DFT results

formula & system & functional & remark & energy difference between polarization states (up minus down) [J/m²] \\
\hline
a shorted capacitor of polar (Pca21) Hf0.5Zr0.5O2 (001) between Ti-ended TiN(111) electrodes & 8 cation planes thick, ordered alloy, rock-salt TiN strained to fit the film, abrupt single-domain model, polarization counted from cubic fluorite, with 1 O removed for each outermost cation at its top interface & RPBE on r2SCAN+rVV10 geometries & not checked against measurements; an energy is sensitive to spin & -0.02 \\